DFT results

When a surface Si atom (bonded to Cl, Si and 2 Ge; 2.1 Å below the surface's top heavy atom; one of 2 alike) of Si0.5Ge0.5(100)-(2×1), with one Cl on each dimer atom is calculated with r2SCAN ΔSCF on r2SCAN+rVV10 geometries (remark: one random arrangement of the alloy), the Si 2p3/2 ionization potential (IP, relative to vacuum, aligned to one experimental line) is 106.08 eV, the ΔBE(Si 2p3/2) vs. the substrate peak is 0.77 eV, the Si 2p3/2 initial-state shift vs. the substrate line is 0.56 eV and the screening component of the substrate-referenced silicon 2p3/2 binding-energy shift is 0.21 eV.
We ran transition-state theory on r2SCAN+rVV10 on one HF molecule in borophosphosilicate glass with three B and two P to 14 Si (modelled as Si28B6P4O75) (at one cell's bottleneck, centred 2.22 Å from the nearest atom of the undisturbed glass, closest contact H to O 2.35 Å) (remark: not checked against measurements; the glass is a bond-switching model; may hold only below about 10^1 Pa; for the intact gas, which may also react with the glass; uncertain by an order of magnitude or more; a real film may be far more permeable) and found that its log10 permeability coefficient (mol m⁻¹ s⁻¹ Pa⁻¹) for that cell at 25 °C, dilute gas is -11.6.
We ran transition-state theory on rev-vdW-DF2//r2SCAN+rVV10 on the reaction [C5H7O2]* + Hf(NO3)4 → NO3* + [C5H7O2]Hf(NO3)3 at a full inhibitor layer of acetylacetone (enol) (bound by Hacac + NH2* → C5H7O2* + NH3; 3.4 per nm²) on NH2/NH-terminated amorphous Si3N4 (4.3 NH2/nm², 4.3 NH/nm²) (surface cell area 1.16 nm², p = 10 Pa) (remark: not checked against measurements; a higher saddle may lie on the way; from a constrained structure, not a true saddle; its edge-sharing tetrahedra may be unusually reactive; one patch of a glass that a learned potential made; the slab has a lower form; with estimated vibrations) and found that its log10(net TOF / s⁻¹) at 150 °C, without competing reactions is -40.3, its log10(net TOF / s⁻¹) at 250 °C, without competing reactions is -33.1 and its log10(net TOF / s⁻¹) at 350 °C, without competing reactions is -28.4.
We ran HSE06 on a Si vacancy with added 2 H near the interface of Si3N4 on Si(001) (3.8 Å from interface 1 on the Si side) (remark: one site in one model) and found that its net spin magnetic moment in charge state -2 is 0.00 Bohr magnetons.